Calculated properties

| Compound | Case | Theory | Mean IS (vs. CaSnO3 or SnO2) [mm/s] |
|---|---|---|---|
| Remeika phase La3Ru4Sn13 | 119Sn Mössbauer parameters | r2SCAN meta-GGA | 2.15 |